First-principles data

We ran DFT-r2SCAN on Na2LaGe4 in Immm and found that its compression modulus is 41 GPa.
When LiTmW2O8 in P2/c, monoclinic (without spin polarization) is calculated with DFT-r2SCAN, the compression modulus is 102 GPa.
When RbVO3 (Pbcm) is measured, the bulk modulus is 42.9 GPa (single crystal, linear P-V fit, diamond-anvil single-crystal XRD). When rubidium metavanadate (RbVO3) in Pbcm, orthorhombic is calculated with r2SCAN+rVV10, the compression modulus is 34 GPa.
We ran DFT-r2SCAN on YHfB4 in Pmmm, orthorhombic and found that its compression modulus is 206 GPa.
When Sr2Co3O8 in R-3m is calculated with DFT-r2SCAN, the compression modulus is 137 GPa.
When Sr3BiBr3 in I4132, cubic is calculated with r2SCAN+rVV10, the compression modulus is 19 GPa.
We ran DFT-r2SCAN on alumotantite (aluminum tantalate) and found that its compression modulus is 265 GPa.
We ran r2SCAN+rVV10 on In32AsP31 in P-43m, cubic and found that its compression modulus is 70 GPa.
When NbMnPd6 in P4/mmm, tetragonal is calculated with DFT-r2SCAN, the compression modulus is 178 GPa.
When Nb3Ni in Fm-3m, cubic is calculated with r2SCAN+rVV10, the compression modulus is 183 GPa.
When AlSiTe in R-3m, rhombohedral is calculated with DFT-r2SCAN, the compression modulus is 24 GPa.
As measured, BaIF (P4/nmm) has a bulk modulus of 47 GPa. When PbFCl-type barium fluoroiodide is calculated with r2SCAN+rVV10, the compression modulus is 35 GPa.
When Mn4FeSn3 in P-31m, trigonal is calculated with DFT-r2SCAN, the compression modulus is 57 GPa.
When CaV4O6 in Cmcm is calculated with DFT-r2SCAN, the compression modulus is 177 GPa.
When GdSbI6 in R3, rhombohedral is calculated with r2SCAN+rVV10, the compression modulus is 12 GPa.
When neptunyl fluoride (NpO2F2) in R-3m, rhombohedral is calculated with r2SCAN+rVV10, the compression modulus is 44 GPa.